ordered GaSe0.5S0.5 (R3m), nanosheet, 2 monolayers / RPBE+D3(BJ) (remark: doubtful) / ionization energy 5.80 eV
HfTeS2 (P21/m) / PBE / density of states within about 0.4 eV of the Fermi level 0.086 states/eV per atom
ordered SnS0.5Se0.5 (P21/m), nanosheet, 2 monolayers / LDA / ionization energy 4.59 eV
GaInAl2Sb4 (P-42m) / PET-OMat-S (machine-learned potential) / bulk modulus 46 GPa
GaInO3 (R-3), neutral In on the Ga site, 40-atom supercell / PBEsol / theoretical widest gap near the Fermi level 1.677 eV / theoretical gap between filled and empty levels 1.677 eV; vs experimental value: undoped GaInO3 (β-Ga2O3 type, C2/m): band gap 3.3 eV (approximate)
PdPtSi2 (Pmc21), (010) slab, film 18.2 angstroms in thickness / PBE / work function 4.78 eV
GeBiTe2 (P2/m) / PBE / density of states within about 0.2 eV of the Fermi level 0.501 states/eV per atom / mean Fermi velocity 7.770 10⁵ m/s
galena (PbS) (Fm-3m), (110) slab, film 12.5 angstroms in thickness / PBEsol / ionization energy 4.56 eV; vs experimental value: PbS (Fm-3m): ionisation energy 5 eV (photoemission threshold)
β-cristobalite SiO2 (I-42d), (110) surface, 5.3 Å film / HSEsol / ionization energy 8.81 eV; vs experimental value: SiO2 (amorphous): ionisation energy 9.4 eV
MoB2 (P63/mmc), neutral vacant B site (site 1 of 3), molybdenum-rich, 48 atoms/cell / PBE (remark: doubtful) / formation energy 1.99 eV
ordered Mg0.5Hg0.5S (P-4m2) / GLLB-SC / electron effective mass 0.21 electron masses
Hf2Zr2TiN5 (R3m) / PBEsol / density of states within about 0.4 eV of the Fermi level 0.324 states/eV per atom
Fe2PtPd (I4/mmm), (100) surface, 5.7 Å film / PBEsol / work function 4.91 eV
Mo2W2TaN5 (P3m1), neutral vacant Mo site (site 1 of 2), 40-atom supercell, elemental reference states / PBE (remark: doubtful) / formation energy -0.84 eV
InBr3 (C2/m), nanosheet, 2 monolayers / HSE06@PBE / theoretical band gap 3.93 eV
SnSi2Ge3 (P3m1), (11-20) slab, slab thickness 8.2 Å, H-passivated / PBE / electron affinity 3.52 eV
NiCoGeSi (P21/m), (010) slab, film 9.7 angstroms in thickness / PBEsol / density of states within about 0.2 eV of the Fermi level 0.464 states/eV per atom
Ti2HfN2O (I4mm) / LDA / density of states within about 0.4 eV of the Fermi level 0.447 states/eV per atom
AlGaNAs (P3m1), Zn atom occupying a Ga lattice site, 25% Zn substitution / PBE / density of states within about 0.4 eV of the Fermi level 0.140 states/eV per atom
ordered AlP0.5As0.5 (R3m), (11-20) slab, film 3.9 angstroms in thickness / PBEsol / theoretical smallest direct gap 2.179 eV
Sb2S3 (P-3m1), nanosheet, 1 monolayer / LDA / electron effective mass 0.15 electron masses
MgCd2ZnO4 (P3m1), neutral O vacancy (next to 4 Cd), 32-atom cell, from the pure elements / SevenNet-l3i5 (machine-learned potential) / formation energy 2.16 eV
CuNi2Co (Pmm2) / PBEsol / lowest optical phonon at the zone centre (negative if imaginary) 138.0 cm⁻¹
W / PET-MAD-S 1.6 (machine-learned potential) / shear modulus (Hill average) 125.8 GPa / Young's modulus (Hill average) 319.9 GPa / elastic constant C11 410.2 GPa / elastic constant C12 145.5 GPa / elastic constant C44 121.5 GPa; vs experimental value: shear modulus 157 GPa (polycrystal, 298 K, typical value, isotropic), Young's modulus 407 GPa (wire), C11 517 GPa (single crystal, 298 K), C12 198 GPa (cubic, single crystal, 293 K), C44 161 GPa (bcc, single crystal, 298 K)